First-principles data

wurtzite GaN, $\mathrm{P_{N}}$–$\mathrm{Fe_{Ga}}$, charge -1, spin 2, about Cs symmetry, nucleus: Ga with 3 N at 1.95 Å and 1 P at 2.20 Å, 3.75 Å from the atom with the most spin | DD-PBE0 on HSE06 geometries | ⁶⁹Ga quadrupolar coupling constant C$_{Q}$: -11.1 MHz | Voronoi atomic spin population ρ: 0.006 electrons